{"formula": "Sn(NMe2)4 adsorbed on bare C54-TiSi2(001)", "case": "0.64 intact molecules per nm²", "xc": "r²SCAN+rVV10", "remark": "partly dissociated, with a bond stretched by over 18%; the thin slab distorts; the surface is metastable, as it has a lower form; at best metastable, as a reacted form is lower in r2SCAN+rVV10", "shortest bond length between an Sn atom of the adsorbate and an Si atom of the surface [angstrom]": 2.79, "shortest bond length between an N atom of the adsorbate and an Ti atom of the surface [angstrom]": 2.06, "largest Δd(Sn-N) on adsorption [angstrom]": 0.472, "largest Δd(C-N) on adsorption [angstrom]": 0.016, "largest Δd(C-H) on adsorption [angstrom]": 0.011}